First-principles data

compound	space group	system	functional	remark	E_form [eV]
Ti4MoSi3	Cmmm	neutral Si_Mo, relative to the pure elements, supercell of 32 atoms	DFT-r2SCAN	-	0.68
La2Pt2SbP	P3m1	neutral Sb_P, relative to the pure elements, supercell of 24 atoms	DFT-HSE06	doubtful: it includes the strain energy of another functional's geometry	0.30